## Sc8InGa2 (Immm)
r²SCAN results
resistivity times mean free path along worst axis: 104 ×10⁻¹⁶ Ω m²

## FePd2Au (P4/mmm, No. 123)
r²SCAN results
resistivity times mean free path along worst axis: 25.7 ×10⁻¹⁶ Ω m²

## MnRhGa2 (P4/mmm)
r²SCAN results
resistivity times mean free path along worst axis: 14.0 ×10⁻¹⁶ Ω m²
spin polarisation of current: 17 %

## Cr2RuRh (Pmmn)
r²SCAN results
resistivity times mean free path along worst axis: 17.8 ×10⁻¹⁶ Ω m²

## ScMg5Ag6 (Immm, No. 71)
r²SCAN results
resistivity times mean free path along worst axis: 16.0 ×10⁻¹⁶ Ω m²

## Pd7GeSb2 (I4/mmm, No. 139)
r²SCAN results
resistivity times mean free path along worst axis: 25.5 ×10⁻¹⁶ Ω m²

## ordered Ba1.5Sr0.5Au (C2/m, No. 12)
r²SCAN+rVV10 results
resistivity times mean free path along worst axis: 39.1 ×10⁻¹⁶ Ω m²
spin polarisation of current: 2 %

## Ca5Pt2Ag2 (Cmce)
r²SCAN results
resistivity times mean free path along worst axis: 28.1 ×10⁻¹⁶ Ω m²

## SmCuIn (P-62m, No. 189)
r²SCAN results
resistivity times mean free path along worst axis: 35.2 ×10⁻¹⁶ Ω m²

## TiPd3Au (P-1)
r²SCAN results
resistivity times mean free path along worst axis: 27.4 ×10⁻¹⁶ Ω m²

## CaCuAuSi2 (I-4m2, No. 119)
r²SCAN results
resistivity times mean free path along worst axis: 15.8 ×10⁻¹⁶ Ω m²

## Ti3Nb2In2 (C2/m, No. 12)
r²SCAN results
resistivity times mean free path along worst axis: 33.6 ×10⁻¹⁶ Ω m²
spin polarisation of current: 14 %